Simulation summary

Cu substituting for Si at the coincidence interface of tetragonal MoSi₂(110) with Si-terminated 3C-SiC(111), lowest-energy site, one solute atom per 0.71 nm², 4:9 surface unit cell match, twist angle 0.1°, SiC strain -2% and -2.3% / DFT (r2SCAN) (remark: an idealized interface, with no sites tried inside the SiC) / d_min(Cu-Si) at the Cu solute: 2.37 angstrom / d_min(Cu-Mo) at the Cu solute: 2.57 angstrom / net atomic charge of the Cu solute (Bader): -0.26 e / Hirshfeld-partitioned magnetic moment of solute Cu: 0.00 Bohr magnetons / site volume of the Cu solute from Voronoi tessellation: 14.3 Å^3